UOTe [P4/nmm]
functional: r2SCAN meta-GGA
largest atomic moment: 1.79 μB
magnetisation: 0.38 T
size of the spin polarisation at Fermi level: 65 %
lead of parallel spins over the best other order: 6 meV per magnetic atom
experimental value: ordered moment = 2.7 μB (for U, 78 K)

MgO: MgO with 1 B, 1 O and 2 H added, and 2 Mg removed, in charge state −1, structure 8e69ce
functional: PBEsol
energy from the start: -0.38 eV